Computed values

According to r2SCAN+rVV10, the reaction O-H* + InCp → O-In* + CpH (InCp = (cyclopentadienyl)indium) at a full inhibitor layer of (dimethylamino)trimethylsilane (bound by SiMe3(NMe2) + H* → SiC3H9* + C2H7N; 2.5 per nm²), less one molecule per cell, on amorphous HfO2 with 6.7 OH per nm² (1.19 nm² cell) (remark: one patch of a glass that a learned potential made) has a H–C distance of the forming or breaking bond in the activated complex of 1.38 Å, an In–O distance of the forming or breaking bond in the activated complex of 2.47 Å, an O–H distance of the forming or breaking bond in the activated complex of 1.26 Å, a reacting indium–carbon distance at the transition state, shortest of 5 of 2.86 Å and a largest of 5 reacting In–C interatomic distances at the saddle point of 4.09 Å. According to ωB97M-V//r2SCAN+rVV10, the reaction O-[C3H9Si]* + NiCp2 → O-Ni(C5H5)* + [C3H9Si]C5H5 (NiCp2 = bis(cyclopentadienyl)nickel) at a full inhibitor layer of (dimethylamino)trimethylsilane (bound by SiMe3(NMe2) + H* → SiC3H9* + C2H7N; 2.8 per nm²), less one molecule per cell, on a-SiO2 slab with 4.1 surface OH per nm² (1.45 nm² periodic slab model) (remark: not checked against measurements; a higher saddle may lie on the way; an unconfirmed saddle; one patch of a glass that a learned potential made; the slab has a lower form) has an ETS relative to the separated reactants of 2.65 eV and an Ea from the adsorbed state of 3.42 eV. At the transition-state theory on r2SCAN+rVV10 level, the reaction Hf(NMe2)4 → Hf(NMe2)3* + NMe2* (Hf(NMe2)4 = tetrakis(dimethylamido)hafnium) at a full inhibitor layer of aniline (bound by aniline → C6H6N* + ½ H2; 3.9 per nm²) on distorted bare cubic TaN(100) surface (1.54 nm² periodic slab, gas held at 10 Pa) (remark: not checked against measurements; a structure isn't fully relaxed; from a constrained structure, not a true saddle; its electronic state is in doubt; the ideal slab's distortion is peculiar to this cell; with estimated vibrations) shows a log10 of the pre-exponential factor for the reaction from the adsorbed state in s⁻¹ at 250 °C of 8.4 and a log10 of the rate constant from the adsorbed state in s⁻¹ at 250 °C of -31.4. At the transition-state theory on optB88-vdW//r2SCAN+rVV10 level, the reaction Ru(EtCp)2 → Ru(EtCp)* + EtCp* (Ru(EtCp)2 = bis(ethylcyclopentadienyl)ruthenium) on F-terminated amorphous Al2O3 (7.2 F nm⁻²) (1.11 nm² periodic slab, gas held at 10 Pa) (remark: r2SCAN+rVV10 missed its lab check on sticking probabilities; an unconfirmed saddle; crowded by its periodic images; one patch of a glass that a learned potential made; the saddle may be that of another motion; the slab has a lower form; with estimated vibrations) shows an Arrhenius parameter Ea for the rate constant from the adsorbed state at 250 °C of 3.30 eV, a log10 of the rate constant from the adsorbed state in s⁻¹ at 250 °C of -18.9, a base-10 logarithm of the reverse rate coefficient in s⁻¹ at 250 °C of 9.9 and a log10(forward TOF / s⁻¹) at 250 °C, without the back reaction of -20.0.